1. GeSb2Se4 (I-4m2): DFT-PBE formation enthalpy -0.16 eV per atom
2. GeHf3O8 (#38): revPBE (remark: doubtful: it includes the strain energy of another functional's geometry) formation enthalpy -2.75 eV per atom